At the PET-OMat-S+D3(BJ) (machine-learned potential) level, cubic GaSb (biaxially strained by +1.5% in the (110) plane) shows an E$_{strained}$ − E$_{unstrained}$ of 4.140 meV/atom and a ⟨σ$_∥$⟩ (tension positive) of 1.530 GPa. At the EAM (force field) level, TiTaCo6 (space group P4/mmm) (+2.4% uniaxial strain along [100]) shows an E$_{strained}$ − E$_{unstrained}$ of 2.329 meV/atom and an axial stress under uniaxial loading (tensile positive) of 2.522 GPa. At the PET-OMat-S (machine-learned potential) level, intermetallic Co$_2$PtNi (space group Cmmm) (ε_[001] = -2.25%, uniaxial) shows an E$_{strained}$ − E$_{unstrained}$ of 6.378 meV/atom and an axial stress under uniaxial loading (tensile positive) of -7.769 GPa. At the PET-MAD-S 1.6+D3(BJ) (machine-learned potential) level, zinc-blende ZnS ([001]–[110] shear strain: +2.4%) shows an E$_{strained}$ − E$_{unstrained}$ of 1.619 meV/atom and a stress in shear of 1.141 GPa. According to MACE-MPA-0 (machine-learned potential), CaCoSi2O6 (space group C2/c) (+2% uniaxial strain along [010], other dimensions held) has an E$_{strained}$ − E$_{unstrained}$ of 2.152 meV/atom and an axial stress under uniaxial loading (tensile positive) of 2.941 GPa. According to CHGNet 0.3.0 (machine-learned potential), MoWO$_6$ (molybdenum tungsten oxide) (space group P4mm) (biaxially strained by +2.4% in the (110) plane) (remark: doubtful: the cells may differ in a second way, such as a distortion that only some of them made, so their differences needn't come from the stated change) has an E$_{strained}$ − E$_{unstrained}$ of 17.11 meV/atom. At the DFT-PBE level, NaLiNb$_2$O$_6$ (sodium lithium niobium oxide) (space group R3) (biaxially strained by -0.8% in the (0001) plane) shows an E$_{strained}$ − E$_{unstrained}$ of 1.640 meV/atom and a ⟨σ$_∥$⟩ (tension positive) of -2.355 GPa. According to CHGNet 0.3.0 (machine-learned potential), Pt4GeSi3 (space group Pm) (+1.6% uniaxial strain along [010], other dimensions held) (remark: doubtful: it relaxed to a cell whose proportions differ from the given one's by over 8%) has an E$_{strained}$ − E$_{unstrained}$ of 1.588 meV/atom and an axial stress under uniaxial loading (tensile positive) of 2.291 GPa.